Computed values

We ran r2SCAN on ordered Cd₀.₂Zn₀.₈S [R3m, no. 160] (remark: without LO-TO splitting) and found that its highest phonon wavenumber at q = 0 (without LO–TO splitting) is 346 cm⁻¹.

We ran r2SCAN on yttrium cobalt silicide (YCo₂Si₂) [I4/mmm, no. 139] (using the CaCo₂Si₂ cell parameters) (remark: without LO-TO splitting) and found that its highest phonon wavenumber at q = 0 (without LO–TO splitting) is 392 cm⁻¹.